r2SCAN+rVV10 run on CoRb₂F₄ in I4/mmm finished: net moment = 0.00 μB/atom
r2SCAN+rVV10 run on Sn₂Rb₂S₃ in I2₁3 finished: density = 3.41 g/cm³, cohesive energy = 3.45 eV/atom
r²SCAN run on AlCuZr in R3̄m finished: energy of formation = -0.40 eV/atom
PBEsol run on Fe₂Cu₂TeS₃ in C2 finished: largest atomic moment = 2.51 μB, magnetisation = 0.00 T, size of the spin polarisation at Fermi level = 0.0 %, lead of parallel spins over the best other order = -137 meV per magnetic atom
HSE06 run on Al₂PbTe₄ in I4̄ finished: calculated band gap = 1.71 eV
r2SCAN+rVV10 run on HgBaOSe in P6₃mc finished: net moment = 0.00 μB/atom
r2SCAN+rVV10 run on CuLi₅SbAs in Pmma finished: density = 3.63 g/cm³, energy above competing phases = 37 meV/atom, cohesive energy = 2.88 eV/atom
r²SCAN run on RuMg₂Gd₂ in I4/mmm (remark: the magnetic order is undecided) finished: net moment = 2.89 μB/atom
PBE run on WTaLiO₆ in Ima2 finished: calculated band gap = 3.20 eV
r²SCAN run on InHg₂LiTe₄ in I4̄2m finished: electronic permittivity by r2SCAN = 9.09
r²SCAN run on FeCo4 in P63/mmc finished: calculated band gap = 0.00 eV
r2SCAN+rVV10 run on V₃AsN in Cmcm finished: density = 6.69 g/cm³, energy above competing phases = 56 meV/atom, cohesive energy = 5.43 eV/atom, states at Fermi level = 0.61 per eV per atom
r2SCAN+U run on NaMn4O8 in P42/m finished: energy of formation = -1.93 eV/atom
HSE06 run on TlGaSe2 in I4/mcm finished: energy of formation = -0.66 eV/atom
an optimally tuned hybrid (PBE-based) run on ideal β-cristobalite BeF₂ finished: calculated excess of the least direct gap over the band gap, by the optimally tuned hybrid = 0.00 eV, tuned share of exact exchange at short range = 50.7 %, spread of the Wannier function that it's tuned on = 0.98 Å²
r²SCAN run on CaBF₄Br in R3m finished: volume = 18.5 Å³/atom